First-principles data

pair of neutral F and Hg atoms in vacuum, screened-to-unscreened ratio of the internuclear potential, for the lowest state found; scalar-relativistic r2SCAN (remark: not checked against measurements); interatomic screening function at 0.6 Å separation 0.0353; interatomic screening function at 0.7 Å separation 0.0239; interatomic screening function at 0.8 Å separation 0.0164; interatomic screening function at 0.9 Å separation 0.0114; interatomic screening function at 1 Å separation 0.00785; interatomic screening function at 1.1 Å separation 0.00533
pair of neutral Zr and Sn atoms in vacuum, screened-to-unscreened ratio of the internuclear potential, for the lowest state found; scalar-relativistic r2SCAN (remark: not checked against measurements; r2SCAN's free Zr atom has a configuration that isn't the lowest in CCSD(T)); interatomic screening function at 1.1 Å separation 0.00594; interatomic screening function at 1.2 Å separation 0.00437; interatomic screening function at 1.3 Å separation 0.00320; interatomic screening function at 1.4 Å separation 0.00233; interatomic screening function at 1.5 Å separation 0.00167; interatomic screening function at 1.6 Å separation 0.00117
pair of neutral Cr and Ga atoms in vacuum, screened-to-unscreened ratio of the internuclear potential, for the lowest state found; scalar-relativistic r2SCAN (remark: not checked against measurements); interatomic screening function at 1.2 Å separation 0.00436; interatomic screening function at 1.3 Å separation 0.00304; interatomic screening function at 1.4 Å separation 0.00212; interatomic screening function at 1.5 Å separation 0.00148; interatomic screening function at 1.6 Å separation 0.00101; interatomic screening function at 1.8 Å separation 0.000387
an isolated pair of neutral Co and Pd atoms, lowest electronic state found, the interaction energy over the bare nuclei's repulsion; scalar-relativistic r2SCAN (remark: not checked against measurements); interatomic screening function at 0.7 Å separation 0.0219; interatomic screening function at 0.8 Å separation 0.0144
pair of neutral Ni and Ge atoms in vacuum, screened-to-unscreened ratio of the internuclear potential, for the lowest state found; scalar-relativistic r2SCAN (remark: not checked against measurements); interatomic screening function at 0.6 Å separation 0.0359; interatomic screening function at 0.7 Å separation 0.0245; interatomic screening function at 0.8 Å separation 0.0166; interatomic screening function at 0.9 Å separation 0.0112; interatomic screening function at 1 Å separation 0.00735; interatomic screening function at 1.1 Å separation 0.00480
pair of neutral He and Cu atoms in vacuum, screened-to-unscreened ratio of the internuclear potential, for the lowest state found; scalar-relativistic r2SCAN (remark: not checked against measurements); interatomic screening function at 0.25 Å separation 0.232; interatomic screening function at 0.3 Å separation 0.179; interatomic screening function at 0.35 Å separation 0.140; interatomic screening function at 0.4 Å separation 0.111; interatomic screening function at 0.45 Å separation 0.0896; interatomic screening function at 0.5 Å separation 0.0734
pair of neutral Zn and Hf atoms in vacuum, screened-to-unscreened ratio of the internuclear potential, for the lowest state found; scalar-relativistic r2SCAN (remark: not checked against measurements; lacks spin-orbit coupling, which matters here); interatomic screening function at 1.6 Å separation 0.000605; interatomic screening function at 1.8 Å separation 0.000303; interatomic screening function at 2 Å separation 0.000138; interatomic screening function at 2.2 Å separation 3.97e-05; interatomic screening function at 2.4 Å separation -1.13e-05; interatomic screening function at 2.6 Å separation -3.41e-05
pair of neutral Cs and La atoms in vacuum, screened-to-unscreened ratio of the internuclear potential, for the lowest state found; scalar-relativistic r2SCAN (remark: not checked against measurements; r2SCAN's free La atom has a configuration that isn't the lowest in CCSD(T)); interatomic screening function at 3.25 Å separation -3.57e-05
an isolated pair of neutral Na and Pt atoms, lowest electronic state found, the interaction energy over the bare nuclei's repulsion; scalar-relativistic r2SCAN (remark: not checked against measurements); interatomic screening function at 0.25 Å separation 0.165; interatomic screening function at 0.3 Å separation 0.127; interatomic screening function at 0.35 Å separation 0.0992; interatomic screening function at 0.4 Å separation 0.0792; interatomic screening function at 0.45 Å separation 0.0638; interatomic screening function at 0.5 Å separation 0.0515
pair of neutral Sn and Ba atoms in vacuum, screened-to-unscreened ratio of the internuclear potential, for the lowest state found; scalar-relativistic r2SCAN (remark: not checked against measurements); interatomic screening function at 0.35 Å separation 0.0866; interatomic screening function at 0.4 Å separation 0.0692; interatomic screening function at 0.45 Å separation 0.0559; interatomic screening function at 0.5 Å separation 0.0457; interatomic screening function at 0.6 Å separation 0.0304; interatomic screening function at 0.7 Å separation 0.0211
pair of neutral Kr and Pb atoms in vacuum, screened-to-unscreened ratio of the internuclear potential, for the lowest state found; scalar-relativistic r2SCAN (remark: not checked against measurements; lacks spin-orbit coupling, which matters here); interatomic screening function at 3 Å separation -1.86e-06; interatomic screening function at 3.25 Å separation -6.55e-06
pair of neutral H and As atoms in vacuum, screened-to-unscreened ratio of the internuclear potential, for the lowest state found; scalar-relativistic r2SCAN (remark: not checked against measurements); interatomic screening function at 0.25 Å separation 0.227; interatomic screening function at 0.3 Å separation 0.177; interatomic screening function at 0.35 Å separation 0.142; interatomic screening function at 0.4 Å separation 0.116; interatomic screening function at 0.45 Å separation 0.0969; interatomic screening function at 0.5 Å separation 0.0815
an isolated pair of neutral P and Kr atoms, lowest electronic state found, the interaction energy over the bare nuclei's repulsion; scalar-relativistic r2SCAN (remark: not checked against measurements); interatomic screening function at 1.1 Å separation 0.0109; interatomic screening function at 1.2 Å separation 0.00801; interatomic screening function at 1.3 Å separation 0.00582; interatomic screening function at 1.4 Å separation 0.00420; interatomic screening function at 1.5 Å separation 0.00304; interatomic screening function at 1.6 Å separation 0.00221
pair of neutral He and Cs atoms in vacuum, screened-to-unscreened ratio of the internuclear potential, for the lowest state found; scalar-relativistic r2SCAN (remark: not checked against measurements); interatomic screening function at 1.4 Å separation 0.00841; interatomic screening function at 1.5 Å separation 0.00663; interatomic screening function at 1.6 Å separation 0.00519; interatomic screening function at 1.8 Å separation 0.00308; interatomic screening function at 2 Å separation 0.00179; interatomic screening function at 2.2 Å separation 0.00104
pair of neutral Lu and W atoms in vacuum, screened-to-unscreened ratio of the internuclear potential, for the lowest state found; scalar-relativistic r2SCAN (remark: not checked against measurements; lacks spin-orbit coupling, which matters here); interatomic screening function at 1.8 Å separation 7.16e-05; interatomic screening function at 2 Å separation -6.95e-06; interatomic screening function at 2.2 Å separation -3.84e-05
pair of neutral Ga and Ir atoms in vacuum, screened-to-unscreened ratio of the internuclear potential, for the lowest state found; scalar-relativistic r2SCAN (remark: not checked against measurements); interatomic screening function at 0.35 Å separation 0.0842; interatomic screening function at 0.4 Å separation 0.0654; interatomic screening function at 0.45 Å separation 0.0518; interatomic screening function at 0.5 Å separation 0.0414; interatomic screening function at 0.6 Å separation 0.0260; interatomic screening function at 0.7 Å separation 0.0166